compound; symmetry; system; method; remark; result
ruthenium silicide RuSi; Pm-3m, No. 221; off-center Cl on the Ru site; RPBE; not checked against measurements; "formation energy relative to the most stable Cl site in the extreme Ru-rich limit, where a native defect has zero formation energy 1.51 eV; formation energy relative to the most stable Cl site in the extreme Si-rich limit, where a native defect has zero formation energy 0.00 eV; defect formation energy relative to the lowest-energy Cl site, with chemical potentials halfway between their extremes 0.27 eV"
Cu2Al3; P-3m1; off-center Cl on Al's site, the 2d Al site; r2SCAN; not checked against measurements; "formation energy relative to the most stable Cl site in the extreme Cu-rich limit, where a native defect has zero formation energy 0.00 eV; formation energy relative to the most stable Cl site in the extreme Al-rich limit, where a native defect has zero formation energy 0.63 eV; defect formation energy relative to the lowest-energy Cl site, with chemical potentials halfway between their extremes 0.23 eV"